{"formula": "3-layer stack of GaSe in AbbA CaaC AccA stacking", "case": "stacking order: bottom → top, anions: uppercase", "xc": "r2SCAN+rVV10", "remark": "not checked against measurements", "projected weight of the lowest-energy conduction band state on layer 2 from the bottom [%]": 41, "projected weight of the lowest-energy conduction band state on layer 3 from the bottom [%]": 30}
{"formula": "a stack of MoS2, WS2 and MoS2 (bottom to top) in AbA BcB CaC stacking", "case": "sites lettered from the bottom, anions in capitals, strained to a common lattice", "xc": "rev-vdW-DF2 with spin-orbit coupling", "remark": "not checked against measurements", "projected weight of the lowest-energy conduction band state on layer 2 from the bottom [%]": 0.00, "projected weight of the lowest-energy conduction band state on layer 3 from the bottom [%]": 0.00}
{"formula": "stack of α-In2Se3-type Ga2Se3 (fourfold side down), α-In2Se3-type Ga2Se3 (fourfold side down) and α-In2Se3-type Ga2Se3 (fourfold side up) (bottom to top) in AbBcA BcCaB CbAaC stacking", "case": "stacking order: bottom → top, anions: uppercase", "xc": "r2SCAN+rVV10", "remark": "not checked against measurements", "projected weight of the lowest-energy conduction band state on layer 2 from the bottom [%]": 3, "projected weight of the lowest-energy conduction band state on layer 3 from the bottom [%]": 0.00}
{"formula": "a 3-layer stack of MoSe2 in AbA BaB AbA stacking", "case": "sites lettered from the bottom, anions in capitals", "xc": "r2SCAN+rVV10", "remark": "not checked against measurements", "projected weight of the lowest-energy conduction band state on layer 2 from the bottom [%]": 50, "projected weight of the lowest-energy conduction band state on layer 3 from the bottom [%]": 25}
{"formula": "3-layer stack of MoSi2N4 in AbBcBbA CaAbAaC AbBcBbA stacking", "case": "stacking order: bottom → top, anions: uppercase", "xc": "rev-vdW-DF2 with spin-orbit coupling", "remark": "not checked against measurements", "projected weight of the lowest-energy conduction band state on layer 2 from the bottom [%]": 0.00, "projected weight of the lowest-energy conduction band state on layer 3 from the bottom [%]": 50}
{"formula": "stack of MoSe2, MoSe2 and WSe2 (bottom to top) in AbA BaB CbC stacking", "case": "stacking sequence read from the bottom up, capital letters denote anions, lattice-matched by strain", "xc": "rev-vdW-DF2 with spin-orbit coupling", "remark": "not checked against measurements", "projected weight of the lowest-energy conduction band state on layer 2 from the bottom [%]": 51, "projected weight of the lowest-energy conduction band state on layer 3 from the bottom [%]": 17}